{"compound": "reaction [MoO2F2(H2O)2] + HF ⇌ [MoOF3(OH)(H2O)] + H2O in aqueous solution", "method": "ωB97M-V/C-PCM//B3LYP-D4 with no outer waters", "remark": "not checked against measurements, and ωB97M-V/SMD's mean absolute error on binding constants is 8.1 log units", "log K_eq at 25 °C": -3.2}
{"compound": "reaction [Hf(OH)4(H2O)2] + C2H2O4 ⇌ [Hf(C2O4)(OH)2(H2O)3] + H2O in aqueous solution", "system": "ligand, in any protonation state: oxalate", "method": "LC-ωPBE-D3(BJ)/SMD//B3LYP-D4 with no outer waters", "remark": "not checked against measurements, and ωB97M-V/SMD's mean absolute error on binding constants is 8.1 log units", "log K_eq at 25 °C": 15.2}
{"compound": "reaction of [Ti(OH)4(H2O)2] with C6H9N3O2 in water to give [Ti(C6H8N3O2)(OH)3] and 3 H2O", "system": "ligand, in any protonation state: L-histidinate", "method": "PBE0-D3(BJ)/SMD//B3LYP-D4 with 12 explicit outer waters", "remark": "not checked against measurements, and ωB97M-V/SMD's mean absolute error on binding constants is 1.8 log units", "log K_eq at 25 °C": 9.6}
{"compound": "the aqueous equilibrium [B(OH)4]⁻ + C2H2O4 ⇌ [B(C2O4)(OH)2]⁻ + 2 H2O", "system": "ligand, in any protonation state: oxalate", "method": "ωB97M-V/SMD//B3LYP-D4 with 12 explicit outer waters plus a DLPNO-CCSD(T) correction found without them", "remark": "not checked against measurements, and ωB97M-V/SMD's mean absolute error on binding constants is 1.8 log units", "log K_eq at 25 °C": 8.7}
{"compound": "reaction [Ru(OH)4(H2O)2] + HF ⇌ [RuF(OH)3(H2O)2] + H2O in aqueous solution", "method": "r2SCAN-D4/SMD//B3LYP-D4 with 12 explicit outer waters", "remark": "not checked against measurements, and ωB97M-V/SMD's mean absolute error on binding constants is 1.8 log units", "log K_eq at 25 °C": 0.7}
{"compound": "the aqueous equilibrium [TaO(OH)3(H2O)2] + C2H5NO2 ⇌ [Ta(C2H4NO2)(OH)4] + 2 H2O", "system": "ligand, in any protonation state: acetohydroxamate", "method": "PBE0-D3(BJ)/SMD//B3LYP-D4 with no outer waters", "remark": "not checked against measurements, and ωB97M-V/SMD's mean absolute error on binding constants is 8.1 log units", "log K_eq at 25 °C": 9.7}
{"compound": "reaction of [VO2(OH)2]⁻ with C4H6O6 in water to give [VO2(C4H4O6)(H2O)]⁻ and H2O", "system": "ligand, in any protonation state: L-tartrate", "method": "r2SCAN-D4/SMD//B3LYP-D4 with 12 explicit outer waters", "remark": "not checked against measurements, and ωB97M-V/SMD's mean absolute error on binding constants is 1.8 log units", "log K_eq at 25 °C": 3.7}
{"compound": "reaction of [WO2(OH)2(H2O)2] with C2H4O3 in water to give [WO(C2H2O3)(OH)2(H2O)] and 2 H2O", "system": "ligand, in any protonation state: glycolate", "method": "r2SCAN-D4/SMD//B3LYP-D4 with no outer waters", "remark": "not checked against measurements, and ωB97M-V/SMD's mean absolute error on binding constants is 8.1 log units", "log K_eq at 25 °C": 5.4}
{"compound": "reaction of [SbF5(OH)]⁻ with HF in water to give [SbF6]⁻ and H2O", "method": "r2SCAN-D4/SMD//B3LYP-D4 with no outer waters", "remark": "not checked against measurements, and ωB97M-V/SMD's mean absolute error on binding constants is 8.1 log units", "log K_eq at 25 °C": 3.6}
{"compound": "aqueous equilibrium [Sb(OH)3] + HSO4⁻ + H2O + H⁺ ⇌ [Sb(SO4)(OH)(H2O)3]", "system": "ligand, in any protonation state: sulfate", "method": "ωB97M-V/SMD//B3LYP-D4 with 12 explicit outer waters", "remark": "not checked against measurements, and ωB97M-V/SMD's mean absolute error on binding constants is 1.8 log units", "log K_eq at 25 °C": 1.0, "Δ_rG° at 25 °C [kJ mol⁻¹]": -5.5}
{"compound": "1:1 reaction of aqueous [TiOF4]²⁻ with dissolved HF yielding [TiF5(OH)]²⁻", "method": "ωB97M-V/C-PCM//B3LYP-D4 with no outer waters", "remark": "not checked against measurements, and ωB97M-V/SMD's mean absolute error on binding constants is 8.1 log units", "log K_eq at 25 °C": 10.0}
{"compound": "the aqueous equilibrium [TiO(OH)4]²⁻ + C2H5NO2 ⇌ [TiO(C2H4NO2)(OH)3(H2O)]²⁻", "system": "ligand, in any protonation state: glycinate", "method": "ωB97M-V/SMD//B3LYP-D4 with no outer waters", "remark": "not checked against measurements, and ωB97M-V/SMD's mean absolute error on binding constants is 8.1 log units", "log K_eq at 25 °C": 2.9, "Δ_rG° at 25 °C [kJ mol⁻¹]": -16.4}